Calculated properties

PtAuCaGe2 (I-4m2) by optB86b-vdW => electronic DOS in a window of about ±0.2 eV centered on the Fermi energy 0.431 states/eV per atom
chalcopyrite BeGeN2, +1.6% biaxial strain in the (001) plane by DFT-LDA => elastic strain energy 4.616 meV/atom, direction-averaged in-plane stress σip (positive for tension) 5.439 GPa
Ag2CoPd3 (P4/mmm) by PBEsol+SOC => magnetic moment 0.42 μB/atom
MoN2 (P6_3/mmc), at 10 GPa by GGA-PBEsol (remark: without LO-TO splitting) => highest optical phonon frequency at Γ 1190 1/cm